{"formula": "ordered Ta0.5Nb0.5Co2", "sg": "P-6m2", "xc": "SevenNet-0 (machine-learned potential)", "formation energy [eV/atom]": -0.22}
{"formula": "Ni-Al compound NiAl2", "sg": "Fm-3m", "xc": "MS2", "formation energy [eV/atom]": -0.40}
{"formula": "LaLuNb2O8", "sg": "C2", "xc": "r²SCAN", "remark": "doubtful: it includes the strain energy of another functional's geometry", "formation energy [eV/atom]": -3.39}
{"formula": "Sc2InGaS6 (scandium indium gallium sulfide)", "sg": "R3", "xc": "MS2", "remark": "doubtful: it includes the strain energy of another functional's geometry", "formation energy [eV/atom]": -1.34}
{"formula": "tetragonal LaVO4", "sg": "I41/amd", "xc": "PBE+U", "formation energy [eV/atom]": -3.23}
{"formula": "Sn3PtS8 (tin platinum sulfide)", "sg": "C2/m", "xc": "PBE+D3(BJ)", "formation energy [eV/atom]": -0.52}
{"formula": "Mn-Ir-Ga compound MnIrGa2", "sg": "P4/mmm", "xc": "GGA-PBE", "remark": "doubtful: it includes the strain energy of another functional's geometry", "formation energy [eV/atom]": -0.21}
{"formula": "B5 C1 In3", "sg": "Amm2", "xc": "rSCAN", "remark": "doubtful: it includes the strain energy of another functional's geometry", "formation energy [eV/atom]": 0.40}
{"formula": "Cd2In", "sg": "I4/mmm", "xc": "PET-MAD-S 1.6 (machine-learned potential)", "formation energy [eV/atom]": 0.03}
{"formula": "NbWV2O8", "sg": "Cmm2", "xc": "WC", "remark": "doubtful: it includes the strain energy of another functional's geometry", "formation energy [eV/atom]": -2.39}
{"formula": "Pd2 S1 Se1 Te2", "sg": "P3m1", "xc": "LDA", "remark": "doubtful: it includes the strain energy of another functional's geometry", "formation energy [eV/atom]": -0.34}
{"formula": "WTi2VO8 (tungsten titanium vanadium oxide)", "sg": "Pmmm", "xc": "GGA-PBE", "formation energy [eV/atom]": -2.55}